Calculated properties

crystal & symmetry & case & method & result \\
\hline
monoclinic Ba$_{4}$ZnCuF$_{12}$ & No. 12 & - & r2SCAN meta-GGA & mean distance from the Zn site to its 6 nearest neighbours 2.037 Å \\
monoclinic TaMo$_{3}$Se$_{6}$Te$_{2}$ & No. 8 & under uniaxial strain of +2% in the [100] direction & HSE06+D3(BJ) & density of states within about 0.4 eV of the Fermi level 0.306 states/eV per atom \\